DFT results

## α-aluminum(III) oxide (R$\bar{3}$c), complex of a substitutional La impurity at the Al site and a substitutional Zr impurity at the Al site, charge +2, spin 1/2, about C1 symmetry, nucleus: O with 4 Al at 1.83 to 1.97 Å, 2.73 Å from the atom with the most spin
PBEsol on HSE06 geometries results
¹⁷O isotropic hyperfine coupling constant: -2.54 MHz
anisotropic ¹⁷O hyperfine coupling constant b (A∥ = a + 2b): -5.83 MHz
¹⁷O nuclear quadrupole coupling e²Qq/h: 1.90 MHz
net unpaired spin inside the atomic Voronoi polyhedron: 0.035 electrons

## monoclinic gallium sesquioxide, complex of a substitutional F impurity at the O site and a substitutional Fe impurity at the Ga site, charge +1, spin 5/2, on the O site with 3 Ga at a mean 1.91 Å and the Ga site with 6 O at a mean 2.00 Å, about C1 symmetry, nucleus: O with 2 Ga at 1.84 to 1.85 Å and 1 Fe at 1.93 Å, 1.93 Å from the atom with the most spin
PBEsol on HSE06 geometries results
¹⁷O isotropic hyperfine coupling constant: -15.7 MHz
anisotropic ¹⁷O hyperfine coupling constant b (A∥ = a + 2b): 2.09 MHz
¹⁷O nuclear quadrupole coupling e²Qq/h: 5.11 MHz
net unpaired spin inside the atomic Voronoi polyhedron: 0.170 electrons

## antiferrodistortive strontium titanium trioxide, substitutional Zn impurity at the Ti site, charge -1, spin 1/2, about C1 symmetry, nucleus: O with 1 Ti at 1.83 Å, 1 Zn at 2.06 Å and 3 Sr at 2.60 to 2.81 Å, 3.04 Å from the atom with the most spin
DD-PBE0 on HSE06 geometries results
remark: this charge is never the stable one; some of the distortion may be the host's own
¹⁷O isotropic hyperfine coupling constant: -5.10 MHz
anisotropic ¹⁷O hyperfine coupling constant b (A∥ = a + 2b): -3.47 MHz
¹⁷O nuclear quadrupole coupling e²Qq/h: -1.16 MHz
net unpaired spin inside the atomic Voronoi polyhedron: 0.019 electrons

## HfO2 (Pca21), F on O's site next to Si on Hf's site, charge 0, spin 1/2, on the O site with 3 Hf at a mean 2.10 Å, about C1 symmetry, nucleus: O with 1 Si at 1.70 Å and 2 Hf at 2.10 to 2.23 Å, 1.7 Å from the atom with the most spin
r2SCAN on HSE06 geometries results
remark: this charge is never the stable one; the electron may be partly the host's own; in a test radical the isotropic part was over 25% off the all-electron value
¹⁷O isotropic hyperfine coupling constant: -41.6 MHz
anisotropic ¹⁷O hyperfine coupling constant b (A∥ = a + 2b): -6.02 MHz

## MgO (Fm-3m), Ti on Mg's site next to a vacancy of O, charge -1, spin 3/2, about C4v symmetry, nucleus: O with 5 Mg at 2.01 to 2.12 Å and 1 Ti at 2.24 Å, 2.24 Å from the atom with the most spin, mean of 4 alike
HSE results
¹⁷O isotropic hyperfine coupling constant: -1.59 MHz
anisotropic ¹⁷O hyperfine coupling constant b (A∥ = a + 2b): 1.30 MHz
¹⁷O nuclear quadrupole coupling e²Qq/h: 0.26 MHz
EFG asymmetry (V$_{xx}$ − V$_{yy}$)/V$_{zz}$: 0.47
net unpaired spin inside the atomic Voronoi polyhedron: 0.067 electrons
PAW-sphere p spin population of the atom: 0.019 electrons

## HfZrO$_{4}$ (hafnium zirconate) (Pc), complex of a substitutional W impurity at the Hf site and a substitutional Y impurity at the Zr site, polar orthorhombic phase, Hf and Zr in alternate (001) planes, charge -1, spin 1, about C1 symmetry, nucleus: O with 1 W at 2.08 Å, 2 Zr at 2.14 to 2.25 Å and 1 Hf at 2.26 Å, 2.08 Å from the atom with the most spin
r2SCAN on HSE06 geometries results
remark: in a test radical the isotropic part was over 25% off the all-electron value
¹⁷O isotropic hyperfine coupling constant: -2.67 MHz
anisotropic ¹⁷O hyperfine coupling constant b (A∥ = a + 2b): 2.39 MHz

## monoclinic zirconium(IV) oxide, complex of a substitutional Ti impurity at the Zr site and a vacant O site, charge -1, spin 1/2, on the O site with 3 Zr at a mean 2.09 Å, about C1 symmetry, nucleus: O with 2 Zr at 2.03 to 2.12 Å and 1 Ti at 2.04 Å, 2.04 Å from the atom with the most spin
r2SCAN on HSE06 geometries results
remark: in a test radical the isotropic part was over 25% off the all-electron value
¹⁷O isotropic hyperfine coupling constant: 5.64 MHz
anisotropic ¹⁷O hyperfine coupling constant b (A∥ = a + 2b): -0.94 MHz

## ZnO (zinc monoxide), substitutional Ni impurity at the Zn site, charge 0, spin 1, about Cs symmetry, nucleus: O with 1 Ni at 1.97 Å and 3 Zn at 1.97 to 1.98 Å, 1.97 Å from the atom with the most spin, mean of 2 alike
DD-PBE0 on HSE06 geometries results
¹⁷O isotropic hyperfine coupling constant: -16.0 MHz
anisotropic ¹⁷O hyperfine coupling constant b (A∥ = a + 2b): -4.74 MHz
¹⁷O nuclear quadrupole coupling e²Qq/h: -0.34 MHz
net unpaired spin inside the atomic Voronoi polyhedron: 0.054 electrons

## quartz (silicon(IV) oxide) (P3$_{2}$21), Ir interstitial defect, charge +2, spin 1/2, about C1 symmetry, nucleus: O with 2 Si at 1.68 to 1.70 Å and 1 Ir at 2.19 Å, 2.19 Å from the atom with the most spin
DD-PBE0 on HSE06 geometries results
¹⁷O isotropic hyperfine coupling constant: -2.20 MHz
anisotropic ¹⁷O hyperfine coupling constant b (A∥ = a + 2b): -0.74 MHz
¹⁷O nuclear quadrupole coupling e²Qq/h: 6.44 MHz
net unpaired spin inside the atomic Voronoi polyhedron: 0.002 electrons

## rutile (titanium(IV) oxide), substitutional Rh impurity at the Ti site, charge +1, spin 1, about Cs symmetry, nucleus: O with 2 Ti at 1.95 to 1.96 Å and 1 Rh at 1.99 Å, 1.99 Å from the atom with the most spin
HSE results
¹⁷O isotropic hyperfine coupling constant: 0.49 MHz
anisotropic ¹⁷O hyperfine coupling constant b (A∥ = a + 2b): -3.00 MHz
¹⁷O nuclear quadrupole coupling e²Qq/h: -4.33 MHz
EFG asymmetry (V$_{xx}$ − V$_{yy}$)/V$_{zz}$: 0.42
net unpaired spin inside the atomic Voronoi polyhedron: 0.060 electrons
PAW-sphere p spin population of the atom: 0.044 electrons

## rutile GeO2 (P42/mnm), vanadium (V, which isn't a vacancy) on Ge's site, charge 0, spin 1/2, about D2h symmetry, nucleus: O with 3 Ge at 1.87 to 1.92 Å, 3.45 Å from the atom with the most spin, mean of 4 alike
DD-PBE0 on HSE06 geometries results
¹⁷O isotropic hyperfine coupling constant: -2.25 MHz
anisotropic ¹⁷O hyperfine coupling constant b (A∥ = a + 2b): -0.50 MHz
¹⁷O nuclear quadrupole coupling e²Qq/h: 8.00 MHz
net unpaired spin inside the atomic Voronoi polyhedron: 0.002 electrons

## rutile tin(IV) oxide, complex of a substitutional Ta impurity at the Sn site and a substitutional Zn impurity at the Sn site, charge +1, spin 1, about C1 symmetry, nucleus: O with 2 Sn at 2.19 to 2.21 Å and 1 Zn at 2.22 Å, 2.88 Å from the atom with the most spin
DD-PBE0 on HSE06 geometries results
¹⁷O isotropic hyperfine coupling constant: -25.1 MHz
anisotropic ¹⁷O hyperfine coupling constant b (A∥ = a + 2b): -66.6 MHz
¹⁷O nuclear quadrupole coupling e²Qq/h: -13.7 MHz
net unpaired spin inside the atomic Voronoi polyhedron: 0.928 electrons

## hexagonal boron nitride, complex of antisite B on the N sublattice and a substitutional O impurity at the N site, at the measured lattice, charge 0, spin 1/2, about C1 symmetry, nucleus: O with 3 B at 1.44 to 1.53 Å, part of the defect, 2.62 Å from the atom with the most spin
PBEsol on HSE06 geometries results
¹⁷O isotropic hyperfine coupling constant: 2.00 MHz
anisotropic ¹⁷O hyperfine coupling constant b (A∥ = a + 2b): -1.38 MHz
¹⁷O nuclear quadrupole coupling e²Qq/h: 4.36 MHz
net unpaired spin inside the atomic Voronoi polyhedron: 0.011 electrons

## c-diindium trioxide, complex of a substitutional Mo impurity at the In site and a F interstitial defect, charge 0, spin 1, on the In site with 6 O at a mean 2.19 Å, about C1 symmetry, nucleus: O with 1 Mo at 1.96 Å and 2 In at 2.10 to 2.17 Å, 1.96 Å from the atom with the most spin
HSE results
¹⁷O isotropic hyperfine coupling constant: -0.71 MHz
anisotropic ¹⁷O hyperfine coupling constant b (A∥ = a + 2b): -2.81 MHz
¹⁷O nuclear quadrupole coupling e²Qq/h: 3.91 MHz
EFG asymmetry (V$_{xx}$ − V$_{yy}$)/V$_{zz}$: 0.53
net unpaired spin inside the atomic Voronoi polyhedron: 0.041 electrons
PAW-sphere p spin population of the atom: 0.007 electrons

## zircon-type hafnium(IV) silicate, complex of a substitutional Al impurity at the Si site and a substitutional Ti impurity at the Hf site, charge 0, spin 1/2, about Cs symmetry, nucleus: O with 1 Al at 1.83 Å, 1 Ti at 2.12 Å and 1 Hf at 2.41 Å, with the most spin
r2SCAN on HSE06 geometries results
remark: in a test radical the isotropic part was over 25% off the all-electron value
¹⁷O isotropic hyperfine coupling constant: -90.8 MHz
anisotropic ¹⁷O hyperfine coupling constant b (A∥ = a + 2b): -111 MHz

## zircon (ZrSiO$_{4}$), oxygen divacancy, charge -1, spin 1/2, about C2 symmetry, nucleus: O with 1 Si at 1.62 Å and 2 Zr at 2.13 to 2.26 Å, 3.96 Å from the atom with the most spin, mean of 2 alike
PBEsol on HSE06 geometries results
remark: this charge is never the stable one
¹⁷O isotropic hyperfine coupling constant: -9.29 MHz
anisotropic ¹⁷O hyperfine coupling constant b (A∥ = a + 2b): -1.36 MHz
net unpaired spin inside the atomic Voronoi polyhedron: 0.022 electrons